Calculated properties

PBE+D3(BJ) gives a Fe_{Ga} center (site 2 of 8) in Ga8Te2Se3S3 [P3m1] (on 1 of 24 sublattice sites) a lattice constant a of 3.764 angstrom, a lattice constant c of 31.84 angstrom, a ⟨d⟩ from the doped site to its 4 NNs of 2.501 angstrom and a relative change in volume per atom of -0.983 %.
PET-OMat-S (machine-learned potential) gives HfTaB4 [Immm] a ΔHf of -0.85 eV/atom.
GGA-PBEsol gives Cs3SnPb2I9 [P-3m1] (remark: doubtful: the cell and its end members may not have kept one structure) a mixing enthalpy with respect to Pm-3m CsSnI3 and Pm-3m CsPbI3 of 0.882 meV atom⁻¹.
LDA predicts that a P_{S} center (site 3 of 4) in HgZn3S4 [Pm] (biaxially strained by +2% in the (010) plane ({11-20} in parent hexagonal indices), 1 out of 16 replaced) (remark: doubtful: it includes the strain energy of another functional's geometry) has an energy of substitution of 2.36 eV.
PBE+D3(BJ) gives LiTa2S4 [P-3m1] a DOS near EF (about ±0.2 eV) of 0.382 states/eV per atom.
GGA-PBEsol predicts that a (0 1 0)-oriented surface of Ba2CuO3 [Immm] (t_film = 8.2 Å) has an electron affinity χ of 2.50 eV.
GGA-PBE gives a (0 0 1)-oriented surface of B20 nickel monosilicide (t_film = 4.5 Å) a γ_surf of 0.94 J m-2.
vdW-DF-cx predicts that the (110) surface of L10 IrV [P4/mmm] (11.5 Å film) has a DOS near EF (about ±0.2 eV) of 1.068 states/eV per atom.
r2SCAN+rVV10 gives Hf6CoNi3Si6 [Cm] a ΔHf of -0.90 eV/atom.
r²SCAN gives a (1 0 1)-oriented surface of Ca3Cu2O4Cl2 [I4/mmm] (t_film = 3.8 Å) a work function Φ of 5.23 eV.
PBEsol+D3 gives a 2D sheet of As2Se3 (arsenic(III) selenide) [P21/c] (layer count 2) a valence band maximum below the vacuum level of 5.15 eV.
GGA-PBE predicts that the (11-20) surface of PdFe [R-3m] (6.8 Å film) has a total magnetic moment per atom of 1.70 μB/atom.
GGA-PBE gives GaAl4As5 [Imm2] a lattice constant a of 4.062 angstrom, a lattice constant b of 20.30 angstrom and a lattice constant c of 5.739 angstrom.
GGA-PBE predicts that TiNbCN [R3m] has a lattice constant a of 3.086 angstrom and a lattice constant c of 15.26 angstrom.
GGA-PBEsol predicts that a neutral S_{Se} center in Cd4Se3S [P-43m] (32-atom supercell, referenced to the pure elements) has a formation enthalpy of -0.13 eV.
WC predicts that a (1 1 0)-oriented surface of W (wolfram) [Im-3m] (t_film = 4.5 Å) has a DOS near EF (about ±0.2 eV) of 0.969 states/eV per atom.